Calculated properties

r2SCAN+rVV10 run on Na3Y2PuSe6 (C2/m, #12) finished: electric field gradient Vzz at Y = 0.80 ×10²¹ V/m², yttrium electric field gradient (EFG) asymmetry parameter = 0.04
r2SCAN+rVV10 run on C13H9IN2O2 (P-1, #2) finished: electric field gradient Vzz at I = 109 ×10²¹ V/m², iodine electric field gradient (EFG) asymmetry parameter = 0.05, I quadrupolar coupling magnitude = 1808 MHz, highest nuclear quadrupole resonance frequency of iodine = 542 MHz
r2SCAN meta-GGA run on V3Sn (Cmcm) finished: electric field gradient Vzz at Sn = -2.50 ×10²¹ V/m², tin electric field gradient (EFG) asymmetry parameter = 0.51
r2SCAN meta-GGA run on PtAg6Au12 (R-3) finished: electric field gradient Vzz at Ag = -1.83 ×10²¹ V/m², silver electric field gradient (EFG) asymmetry parameter = 0.84
r2SCAN meta-GGA run on BaCa4Pd2 (Ima2, #46) finished: electric field gradient Vzz at Ba = 4.82 ×10²¹ V/m², barium electric field gradient (EFG) asymmetry parameter = 0.49, Ba quadrupolar coupling magnitude = 27.5 MHz, highest nuclear quadrupole resonance frequency of barium = 14.3 MHz
r2SCAN meta-GGA run on Pd2CuSn (P4/mmm) finished: electric field gradient Vzz at Pd = -7.79 ×10²¹ V/m², palladium electric field gradient (EFG) asymmetry parameter = 0.46, Pd quadrupolar coupling magnitude = 124 MHz, highest nuclear quadrupole resonance frequency of palladium = 35.9 MHz, electric field gradient Vzz at Cu = -4.89 ×10²¹ V/m², copper electric field gradient (EFG) asymmetry parameter = 0.00
r2SCAN+U run on natrochalcite-type NaNi2H3S2O10 finished: electric field gradient Vzz at Na = -1.03 ×10²¹ V/m², sodium electric field gradient (EFG) asymmetry parameter = 0.51, Na quadrupolar coupling magnitude = 2.60 MHz, highest nuclear quadrupole resonance frequency of sodium = 1.35 MHz, electric field gradient Vzz at Ni = -7.94 ×10²¹ V/m², nickel electric field gradient (EFG) asymmetry parameter = 0.47
r2SCAN+rVV10 run on PbYGaCl6 (P4_2nm, #102) finished: electric field gradient Vzz at Pb = -4.35 ×10²¹ V/m², lead electric field gradient (EFG) asymmetry parameter = 0.37, electric field gradient Vzz at Y = 2.05 ×10²¹ V/m², yttrium electric field gradient (EFG) asymmetry parameter = 0.59, electric field gradient Vzz at Ga = 0.54 ×10²¹ V/m², gallium electric field gradient (EFG) asymmetry parameter = 0.75